Formula; Symmetry; Theory; Principal component of the electric field gradient at the palladium site [×10²¹ V/m²]; Asymmetry parameter of the electric field gradient at Pd; Pd NQCC (absolute value) [MHz]; Highest ν_NQR(Pd) [MHz]; Principal component of the electric field gradient at the gallium site [×10²¹ V/m²]; Asymmetry parameter of the electric field gradient at Ga
YbPdGa; Pnma; r²SCAN; 8.86; 0.08; 141; 42.4; 5.08; 0.57